With HSE06, we obtain for a N–Si defect pair (N_O–Si_Zr) in m-ZrO₂ (charge 0, spin 1/2, on the O site with 4 Zr at a mean 2.21 Å, about C1 symmetry, nucleus: O with 3 Zr at 2.05 to 2.15 Å, 3.24 Å from the atom with the most spin) (remark: this charge is never the stable one) a ¹⁷O HFC principal value Aii (lowest in magnitude) of -0.27 MHz, an intermediate-magnitude principal value of the ¹⁷O hyperfine tensor of -0.31 MHz, a largest-magnitude principal value of the ¹⁷O hyperfine tensor of -5.71 MHz and a core-polarization contribution to the ¹⁷O isotropic hyperfine coupling constant of 1.30 MHz.
Calculations on the H₂O* + O* → 2 OH* step on the (111) surface of Ir, precovered with 9.7 O per nm² (supercell area of 1.03 nm²) with rev-vdW-DF2 (remark: the layer rearranges into a higher form than its reference, and a lower one may exist; the search may have missed a lower arrangement of the layer) yield a length of the breaking O-H bond in the transition state of 1.17 Å, a hydrogen-oxygen distance in the activated complex (bond being formed) of 1.26 Å, a ν_imag of the transition state (magnitude, slab frozen) of 635 cm^-1, a q_ads(TS), net Bader charge of -0.68 e and a ZPE correction to the forward barrier of -0.11 eV.
Calculations on a Zr–Na defect pair (Zr_Si–Naᵢ) in α-quartz SiO₂ (charge 0, spin 1/2, about C1 symmetry, nucleus: Na with 6 O at 2.14 to 2.47 Å, part of the defect, 3.16 Å from the atom with the most spin) with DD-PBE0 on HSE06 geometries (remark: this charge is never the stable one; the isotropic part lacks core polarization) yield a ²³Na Fermi contact term of 7.45 MHz and an anisotropic ²³Na hyperfine constant b (A∥ = a + 2b) of 0.56 MHz.
With B3LYP-D4/C-PCM, we obtain for aqueous Si(C(CH3)3)(CH3)2-OSiH3 (starting structure, before any attack on the bond at the dash) a Si–O distance to the leaving group of 1.670 Å.
Calculations on the reaction MoH2(EtCp)2* → MoH2(cyclo[C(CH2CH2)CHCHCHCH])(EtCp)* + H* on Mo(110) precovered with 9.1 H per nm² (1.75 nm² cell) with optB88-vdW//rev-vdW-DF2 (remark: the same calculation in rev-vdW-DF2 missed its lab check on clean surfaces' barriers) yield an apparent activation barrier, referenced to the gas-phase reactant of -3.20 eV and a transition-state energy relative to that on the clean surface, both referenced to the gas phase of 0.60 eV.
With r2SCAN+rVV10, we obtain for wurtzite-type ZnS (stress-free, lowest unconstrained path found for polarization reversal in 48 formula units) a V/N_cation at the transition state of 39.69 Å3, an axial ratio c/a of the saddle-point configuration of 1.642 and a calculated band gap (at the transition state) of 2.8 eV.
With CCSD(T) with measured sublimation enthalpies and rev-vdW-DF2's formation energy of the solid, we obtain for the reaction Ru(EtCp)2(g) + Al(C2H5)3(g) → RuAl(s) + 11/6 EtCpH(g) + 7/2 C2H4(g) + 1/6 CH4(g) (EtCpH: 1-ethylcyclopentadiene) a reaction enthalpy ΔH at T = 298 K of 1.63 eV.
With r2SCAN+rVV10, we obtain for a T-phase (P4mm) PbZr₀.₅Ti₀.₅O₃ (001) layer between two grounded Cr (001) contacts (17 cation planes thick, ending in (Zr,Ti)O2, ordered alloy, bcc Cr strained to fit the film, abrupt single-domain model, planes counted from the interface that the polarization points away from) (remark: not checked against measurements) an out-of-plane polar cation–anion displacement in cation layer 1 of 0.35 Å, an out-of-plane polar cation–anion displacement in cation layer 2 of 0.43 Å, an out-of-plane polar cation–anion displacement in cation layer 3 of 0.33 Å, an out-of-plane polar cation–anion displacement in cation layer 4 of 0.45 Å, an out-of-plane polar cation–anion displacement in cation layer 5 of 0.34 Å and an out-of-plane polar cation–anion displacement in cation layer 6 of 0.45 Å.
With PBEsol on HSE06 geometries, we obtain for a La–La defect pair (La_Zr–La_Zr) in ordered Hf₀.₅Zr₀.₅O₂ in Pc (polar orthorhombic phase, Hf and Zr in alternate (001) planes, charge -1, spin 1/2, about C1 symmetry, nucleus: La with 8 O at 2.30 to 2.85 Å, part of the defect, 2.3 Å from the atom with the most spin) (remark: this charge is never the stable one; the isotropic part lacks core polarization) an A_iso(¹³⁹La) of 59.8 MHz and an anisotropic ¹³⁹La hyperfine coupling constant b (A∥ = a + 2b) of 58.3 MHz.
Calculations on a Ga atom (bonded to 4 O at 1.81 to 1.88 Å) (the higher in coupling of 2 such) in Ga-Zn-O in the amorphous phase (Ga:Zn at. ratio 1:5) (defect-free quenched configuration #5) with r2SCAN with semicore states (remark: such values missed their lab check; a learned potential made the glass) yield a ⁷¹Ga quadrupolar coupling constant C_Q of 17.7 MHz.
With PBEsol ΔSCF on r2SCAN+rVV10 geometries, we obtain for a C atom (in C8H21N2Si; bonded to H, N and C, and to 2 W of the surface) of reacted SiH2(NEt2)2 (split into C8H21N2Si (on W) and H (on W)) on bare W(110) (coverage 0.67 per nm²) (remark: its lab check passed, but had no case like this; other products may be lower) a C 1s core-level binding energy (CLBE, Fermi-level reference, aligned to one measured peak) of 285.60 eV.
With r2SCAN+rVV10, we obtain for a loss peak (mostly the Ge-H stretch of GeH bonded to Ge and two Si) in the infrared difference spectrum (after less before, reacting groups only, field normal to the surface, 20 cm-1 line width) of the step Cl* + H* → HCl(g) (at the two atoms of one dimer (Ge-Cl and Ge-H)) on otherwise uncovered (001) face of silicon in its 2×1 reconstruction (2.4 nm² surface cell) (remark: not checked against measurements; the product may have lower forms) a magnitude of the negative IR difference peak per cell, as the intensity of one line of equal height of 17 km/mol.
With HISS, we obtain for a Si dangling bond (backed by three N) with the Si replaced by B, near the interface of Si₃N₄ on the polar faces of Al₀.₂₅Ga₀.₇₅N (depth 1.0 Å in a-Si₃N₄ from interface 2 with the N face (0001̄) of Al₀.₂₅Ga₀.₇₅N) (remark: one site in one model; shallow levels aren't counted) a charge state stable throughout the band gap of Al₀.₂₅Ga₀.₇₅N of 0.00 e.
Calculations on the vapor-phase conversion of TiH₂I₂ and AlH₃ into TiH₃I and AlH₂I by exchange of ligands with ωB97X-D3(BJ) yield a r(Ti–I) of the reacting bond in the first reactant of 2.50 Å, a MBO(Ti–I) for the reacting bond in the first reactant of 1.24, a q_Hirshfeld(Ti) in the first reactant of 0.34 e, a R_Al–H (reacting bond in reactant 2) of 1.59 Å, a Mayer bond order in reactant 2 of the Al–H bond involved in the reaction of 0.95 and a Hirshfeld charge on Al in the second reactant of 0.49 e.
With r2SCAN+rVV10, we obtain for an unsupported 6-cation-layer HfO₂ (001) slab cleaved from the monoclinic P21/c phase (2×1 cell, bare, 2 In on Hf sites and 1 O vacancy per 53 Å² cell, dopants in the outermost cation layer) (remark: not checked against measurements; the k-mesh can miss a band edge) a vacuum level on the side nearer the dopants minus the valence band edge energy of 7.33 eV, an E_vac − E_VBM at the far surface of 7.40 eV, a χ (dopant-side surface) of 4.34 eV, an EA (far face) of 4.41 eV and a calculated band gap (counting any surface states) of 3.0 eV.
Calculations on an F atom (bonded to B, and to Ta of the surface; one of 2 alike) of intact adsorbed BF3 on clean c-TaN(100) with a distorted structure (areal coverage of 0.65 per square nanometer) with r2SCAN ΔSCF on r2SCAN+rVV10 geometries (remark: its lab check passed, but had no case like this; the thin slab distorts; the surface is metastable, as it has a lower form; the slab is probably too thin, so it may be 0.4 eV off) yield a F 1s core-level binding energy (CLBE, Fermi-level reference, aligned to one measured peak) of 687.05 eV.
With r2SCAN on HSE06 geometries, we obtain for Mg on the B site in cubic BN in F4̄3m (charge +1, spin 1, about C3v symmetry, nucleus: N with 4 B at 1.55 to 1.57 Å, 2.37 Å from the atom with the most spin, mean of 6 alike) (remark: probably depends on the cell's size) a ¹⁴N NQCC of 0.25 MHz and a spin-up minus spin-down electron count in the atom's Voronoi cell of 0.051 electrons.
Calculations on the ligand transfer F* + BCl3 → Cl* + BFCl2, which hands Cl to a top Al atom (originally bonded to 5 F; already with 1 Cl in place of as many F) on α-AlF3(01-12) at its fivefold site (1.92 nm² cell) with ωB97M-V//r2SCAN+rVV10 (remark: r2SCAN+rVV10 missed its lab check on barriers; a higher saddle may lie on the way; a more strongly bound state lies off this path; no saddle was found; other bonds change too; the ligand ends on another atom) yield a largest cumulative energy rise from any state to a later one on the reaction and desorption pathway of 0.55 eV.
With HSE06 on r2SCAN+rVV10 geometries, we obtain for a bilayer of ZrSSe (S-Zr-Se from the bottom) in AbC BcA stacking (bottom-up stacking notation, uppercase anions) (remark: not checked against measurements) a Γ-point valence band edge referenced to the upper vacuum level of -6.480 eV, a contribution of layer 1 from the bottom to the valence band maximum of 10 %, a contribution of layer 2 from the bottom to the valence band maximum of 90 %, an E_CBM at M w.r.t. the vacuum above the top surface of -5.181 eV, a share of the CBM partial charge density in layer 1 from the bottom of 66 % and a share of the CBM partial charge density in layer 2 from the bottom of 34 %.
With PBE0-D3(BJ)//ωB97X-D3(BJ), we obtain for the gas-phase dissociative ionization e⁻ + Fe(C2Me2)(CO)4 → Fe(C2Me2)(CO)3⁺ + CO + 2 e⁻ (C2Me2: 2-butyne) (remark: not checked against measurements; the double hybrid and the other functionals disagree; a ground state's spin is unsure) a minimum energy thermochemically required for the reaction at 0 K of 7.85 eV.
Calculations on an F atom (bonded to C; F-C 1.38 Å; one of 4 alike) of intact adsorbed hexafluorobutadiene on adsorbate-free Al(111) (areal coverage of 0.91 per square nanometer) with r2SCAN on r2SCAN+rVV10 geometries (remark: at best metastable, as a reacted form is lower) yield a ground-state QTAIM charge of F of -0.67 e, a Q_Bader of F (final state, incl. core-hole charge) of 0.02 e, an increase in the adsorbate's Bader electron population with the core hole (an overestimate of the charge transfer) of 0.45 and a range of initial-state F 1s core-level shifts among like atoms (max − min) of 0.18 eV.
With rev-vdW-DF2, we obtain for the reaction Zr(CH3)2(Cp)* → Zr(CH3)(Cp)* + CH3* on Si-terminated ZrSi2(021) (axes c < a < b) (remark: this method puts whole depositions too far uphill) a ΔrE for separately adsorbed species of -1.17 eV.
With TASK, we obtain for P on In's site near the interface of Al2O3 on In-terminated InP(001) (8.6 Å into the InP from interface 2, the lower cation-terminated (001) face of InP against Al2O3, at a site bonded to 4 P) (remark: one site in one model; shallow levels aren't counted; a stable charge may be missing) a stable charge state at the VBM of InP of 1 e and a thermodynamically stable charge state at EF = E_CBM in InP of -1 e.
With r2SCAN, we obtain for Sn migration by the vacancy mechanism in V2AlC in P63/mmc (on Al's site, paired with a vacancy of Al) (remark: this method missed its lab check; diffusion in real samples may be far faster) an activation energy of diffusion with equilibrium vacancies, referenced to bulk Al of 3.45 eV.
Calculations on an O atom (of a hydroxyl; neighbours Ga at 1.83 Å (which has 4 O), Zn at 1.97 Å (5 O); H at 1.002 Å; 1.0 Å from the defect) at interstitial H (charge -1; as a hydroxyl; nearest metals Ga at 2.4 Å, Zn at 2.4 Å, In at 2.5 Å, In at 2.8 Å and Ga at 3.3 Å) in amorphous InGaZnO4 (cooled at 3 K/ps) with LAK on r2SCAN geometries (remark: such values missed their lab check; a learned potential made the glass; it may ionize in a larger cell; metals trap two of the electrons, and in HSE06 such forms are almost never as stable as charge +1; includes a lasting rearrangement of the glass) yield a ¹⁷O quadrupole coupling constant (C_Q) of 5.74 MHz and an asymmetry parameter η of the electric field gradient tensor of 0.68.
Calculations on the reaction H2O(g) + Cl* → OH* + HCl(g) (exchange with a surface group; the molecule's H atom bonds to the surface group's Cl atom, and the rest of the molecule stays on the surface) at a surface Al atom on otherwise clean AlN(101̄0) surface (H* on an N next to the site, 1.23 nm² cell) with r2SCAN+rVV10 (remark: the saddle may be that of another motion) yield a QTAIM (Bader) charge of the reacting Al atom at the transition state of 2.45 e, a QTAIM (Bader) charge of the reacting Cl atom at the transition state of -0.36 e, a QTAIM (Bader) charge of the reacting O atom at the transition state of -1.43 e and a QTAIM (Bader) charge of the reacting H atom at the transition state of 0.35 e.
With HSE06, we obtain for Ag on In's site in bixbyite In2O3 in Ia-3 (on the In site with 6 O neighbours at a mean 2.19 Å, net spin 0 μB at charge 0 and 1 μB at charge -1) (remark: the host also self-traps holes; such barriers missed their lab check, and real ones can be far lower) a classical hole-capture energy barrier from the crossing of the configuration-coordinate curves, initial charge -1 of 0.33 eV and a Marcus barrier height for hole trapping at the defect with charge -1 of 0.20 eV.
Calculations on initially bare Si0.5Ge0.5(100), with buckled dimers (p(2×2)), after adsorbing 9.8 H per nm² (1.23 nm² cell) with r2SCAN+rVV10 (remark: a rebuilt layer, which a real surface needn't reach; one random arrangement of the alloy; this method missed its lab check on level shifts) yield a ΔE_vac vs. the unmodified surface (referenced to the potential deep in the slab) of -0.31 eV.
Calculations on a Ga atom (bonded to 4 O; 3.07 Å from the defect) at interstitial H (charge +1; as a hydroxyl; nearest metals Ga at 2.5 Å, Ga at 2.6 Å, Ga at 2.7 Å, Zn at 2.9 Å and Ga at 2.9 Å) in Ga-Zn-O in the amorphous phase (Ga:Zn at. ratio 2:1) with LAK on r2SCAN geometries (remark: such values missed their lab check; a learned potential made the glass; includes a lasting rearrangement of the glass; the sign means little, as η is near 1) yield a ⁷¹Ga quadrupolar coupling constant C_Q of 9.8 MHz.
With HSE06, we obtain for a Hf–N defect pair (Hf_Al–N_O) in θ-Al₂O₃ (ground-state configuration in each charge state) (remark: the supercell may bias an open shell's anisotropy; not checked against measurements) a strain derivative of the defect formation energy, dE_f/dε, for biaxial tension in the (001) plane, q = -1, EF at the VBM of -337 meV/% and a ∂E_form/∂ε for [100] uniaxial loading with free lateral relaxation, tensile strain positive, charge -1, Fermi energy at the VBM of -103 meV/%.
Calculations on bond scission in adsorbed SiClI₂ yielding SiClI* + I* on the Ni/Si termination of NiSi(010) (Miller indices for b < a < c) with harmonic transition-state theory on optB88-vdW//rev-vdW-DF2 (remark: the same calculation in rev-vdW-DF2 missed its lab check on barriers; the barrier may be too low, as DFT didn't follow the whole path) yield a log10(kf/s⁻¹) at 200 °C of 11.5, a log10(kf/s⁻¹) at 300 °C of 11.7, a log10(kf/s⁻¹) at 400 °C of 11.8 and a log10 of the site-normalized backward rate constant in s⁻¹ at unit coverages, 300 °C of 4.3.
Calculations on t-phase HfO₂ (space group P42/nmc) with 6.25 cation% La and 6.25 cation% Nb (coherent with the (001) plane of the polar phase at -2% biaxial strain, in its own most stable orientation, one SQS supercell (Hf₂₈La₂Nb₂O₆₄)) with HSE06 on r2SCAN+rVV10 geometries (remark: not checked against measurements; the tetragonal cell is distorted, and is tetragonal only on average) yield a highest occupied level relative to that of the polar Pca2_1 film, aligned at the anions of -0.20 eV and a CBM relative to the polar Pca21 film's CBM, anion-aligned of 0.08 eV.